DFT results

With HISS, we obtain for interstitial O in non-crystalline In₂O₃ (at a site where it rests at charge 0 as a peroxide ion, with O bonded to In at 2.15 Å, In at 2.40 Å, and O bonded to In at 2.20 Å, In at 2.23 Å, In at 2.26 Å) (remark: a learned potential made the glass; not checked against measurements, and a related check on crystals missed; a single hole may be bound too weakly; one site in one model) a defect correlation energy U_eff of -1.30 eV.
Calculations on an O atom (neighbours Zn at 1.93 Å (which has 3 O), In at 2.07 Å (4 O), In at 2.10 Å (6 O); 2.83 Å from the defect) at an O vacancy holding one H (charge -1; as H on metal; the missing O was bonded to 3 In and 1 Zn; nearest metals In at 1.9 Å, Zn at 2.3 Å, In at 2.3 Å, In at 2.5 Å and In at 3.7 Å) in non-crystalline In–Ga–Zn oxide with [In]:[Ga]:[Zn] = 5:1:3 with HSE06 ΔSCF on r2SCAN geometries (remark: not checked against measurements; a learned potential made the glass; it may ionize in a larger cell; metals trap two of the electrons, and in HSE06 such forms are almost never as stable as charge +1; without the cell's charged background, about 0.2 eV higher per unit of positive charge) yield a core-electron binding energy shift ΔCEBE of O 1s from the O mean in the defect-free film of -0.78 eV.
Calculations on the reaction Rh(acac)(CO)2* + O* → Rh(CO)2* + CH3C(O)2CHC(CH3)O* on Rh(111) precovered with 5.1 O per nm² (1.57 nm² cell, acac: acetylacetonate) with harmonic transition-state theory on RPBE//rev-vdW-DF2 (remark: the barrier may be too low, as DFT didn't follow the whole path; DFT didn't follow the whole path; may be too fast, as any rise to the separated fragments isn't counted) yield a log10 of the forward rate constant in s⁻¹ at 200 °C, per site at unit coverages of -5.4, a log10 of the forward rate constant in s⁻¹ at 300 °C, per site at unit coverages of -2.1 and a log10 of the forward rate constant in s⁻¹ at 400 °C, per site at unit coverages of 0.2.
Calculations on an O atom (bonded to 1 In, 2 Ga and 1 Zn; 3.76 Å from the defect) at an O vacancy holding one H (charge +1; as H on metal; the missing O was bonded to 1 Ga and 3 Zn; nearest metals Ga at 1.9 Å, Zn at 2.1 Å, Zn at 2.7 Å, Zn at 3.3 Å and Zn at 3.4 Å) in amorphous InGaZnO₄ with a low mass density of 5.53 g cm⁻³ with DFT (r2SCAN) (remark: not checked against measurements; a learned potential made the glass; without the cell's charged background, about 0.2 eV higher per unit of positive charge; with the core hole its sign may differ) yield an initial-state ΔBE(O 1s) vs. the O mean in the defect-free film of 0.02 eV and a defect-induced initial-state shift in the O 1s binding energy of the same atom of -0.13 eV.
Calculations on wurtzite-type Al₀.₇₅Sc₀.₂₅N with zinc substituted on 4.17% and silicon on 4.17% of the cation sites (stress-free, one quasi-random Al32Sc12Si2Zn2N48 cell) with r2SCAN+rVV10 yield an effective coordination number of Zn of 3.9, a mean bond distance of Zn to its bonded neighbours of 2.039 Å, an effective coordination number of N of 3.7 and a mean bond distance of N to its bonded neighbours of 1.922 Å.
With RPBE//rev-vdW-DF2, we obtain for Al(CH₃)Cl(a) → AlCl(a) + CH₃(a) at the Al-terminated Al₃Ti(110) surface an activation barrier relative to the adsorbed reactant of 0.45 eV.
Calculations on the vapor-phase conversion of RhCl(CO)₂ into Rh(C₂H₅)ClI(CO)₂ via CH₃CH₂I oxidative addition with ωB97M-V//ωB97X-D3(BJ) yield a quantum tunnelling correction factor at 100 °C from the Eckart model for the highest transition state of 1.1, a quantum tunnelling correction factor at 200 °C from the Eckart model for the highest transition state of 1, a quantum tunnelling correction factor at 300 °C from the Eckart model for the highest transition state of 1 and a quantum tunnelling correction factor at 400 °C from the Eckart model for the highest transition state of 1.
Calculations on Al_Os–V_Os defect complex in intermetallic Os₂Al₃ (space group No. 139) with RPBE + transition-state theory with r2SCAN vibrations (remark: the same calculation in r2SCAN missed its lab check on diffusion in compounds; uses lower magnetic states in which it wasn't relaxed) yield a lg D of the defect itself, ⊥ c, 300 °C, D in cm² s⁻¹ of -22.6.
With detailed balance with unit sticking on rev-vdW-DF2, we obtain for CH₃NC(CH₃)NCH₂ adsorbed at the Ni-terminated (100) face of δ-Ni₂Si, with axes b < a < c (remark: this method missed its lab check on binding energies) a log10(k_des/s⁻¹) at 200 °C of -9.8, a log10(k_des/s⁻¹) at 300 °C of -4.9 and a log10(k_des/s⁻¹) at 400 °C of -1.4.
With r2SCAN+rVV10, we obtain for V_W point defect in a suspended 2H-WSe₂ monolayer (remark: such values missed their lab check) an ε(0/+) − E_v of -0.03 eV, an E_c − ε(0/+) of 1.73 eV, a (+1/0) charge transition level relative to the vacuum level of -5.37 eV, an ε(-/0) − E_v of 0.95 eV, an E_c − ε(-/0) of 0.75 eV and a (0/-1) charge transition level relative to the vacuum level of -4.39 eV.
With HSE06-D3(BJ)//r2SCAN+rVV10, we obtain for the ligand transfer F* + Hhfac → hfac* + HF, which hands hfac to a top Hf atom (originally bonded to 5 F and 1 O) on F-covered amorphous HfO₂ (6.7 F atoms/nm²) (1.19 nm² cell) (remark: not checked against measurements; one patch of a glass that a learned potential made; the surface is metastable, as it has a lower form) a reactant adsorption energy before reaction (negative means binding) of -1.26 eV, an energy of the separated products relative to the separated reactants of -0.46 eV, an E(adsorbed products) − E(separated reactants) of -0.26 eV, a product desorption energy of -0.20 eV and an energy change of reaction at infinite separation of reactants and products, using the lowest-energy form of the surface found of -0.47 eV.
Calculations on an adlayer of MeCp on Al/Sc-terminated Al3Sc(111) (2.03 nm² cell) with rev-vdW-DF2 (remark: the surface itself rearranges) yield a Φ at 2.5 adsorbates per nm² of 3.78 eV, an average Bader charge per adsorbate at a coverage of 2.5 nm⁻² of -0.64 e, a Φ at 3.0 adsorbates per nm² of 3.78 eV, an average Bader charge per adsorbate at a coverage of 3.0 nm⁻² of -0.64 e, a Φ at 3.4 adsorbates per nm² of 3.50 eV and an average Bader charge per adsorbate at a coverage of 3.4 nm⁻² of -0.70 e.
Calculations on the reaction O-[C8H11O2Si]* + Ru(EtCp)2 → O-Ru(EtCp)* + [C8H11O2Si]EtCp (Ru(EtCp)2 = bis(ethylcyclopentadienyl)ruthenium) at a full inhibitor layer of trimethoxy(phenyl)silane (bound by SiPh(OMe)3 + H* → SiC8H11O2* + CH4O; 2.1 per nm²) on amorphous SiO2 with 4.1 OH per nm² (1.45 nm² cell) with rev-vdW-DF2//r2SCAN+rVV10 (remark: not checked against measurements; a higher saddle may lie on the way; from a constrained structure, not a true saddle; one patch of a glass that a learned potential made; the slab has a lower form) yield a transition-state energy relative to the separated reactants of 3.24 eV and an energy barrier with respect to the adsorbed state of 3.86 eV.
With r2SCAN+rVV10, we obtain for HfCp2Cl2 adsorbed on bare Ru(0001) (coverage 0.99 per nm², intact) (remark: at best metastable, as a reacted form is lower in r2SCAN+rVV10) a largest change in d(C–H) from the free to the adsorbed molecule of 0.055 Å.
Calculations on H at an interstitial site adjacent to C at an interstitial site (Hᵢ–Cᵢ) in Si (charge -1, atom: Si with 1 C at 1.88 Å and 2 Si at 2.30 to 2.31 Å, 1.9 Å from the defect) with PBEsol ΔSCF on r2SCAN geometries (remark: such values missed their lab check; one k-point can split like atoms by about 0.3 eV; the frozen core may make Si's shifts 10 to 20% too large) yield a Si 2p core-level binding energy shift from the defect-free crystal of -0.82 eV.
Calculations on N at an interstitial site (Nᵢ) in 4H-SiC (space group No. 186) (4H polytype, charge -1, atom: N with 1 C at 1.43 Å and 2 Si at 1.63 to 1.91 Å, part of the defect) with PBEsol ΔSCF on r2SCAN geometries (remark: such values missed their lab check) yield a N 1s XPS chemical shift vs. N on the C site (q = +1) of -2.86 eV.